Simulation summary

r2SCAN+D3 predicts that HgC2H6 (Pnnm) has a formation energy from the elements of 0.0 eV/atom.
r2SCAN gives half-Heusler UNiSn a ρ of 10.50 g/cm³, a signed distance to the hull of all other phases (positive above) of -22 meV per atom, a crystal binding energy relative to isolated atoms of 4.83 eV/atom and a DOS at EF of 0.17 per eV per atom.
PBE gives ordered Cs0.75Li0.25Pb (Cmcm) a V/N of 44 Å^3/atom.
r2SCAN predicts that Nb2MnB6 (P6/mmm) has a net spin moment of 0.0 Bohr magnetons per atom.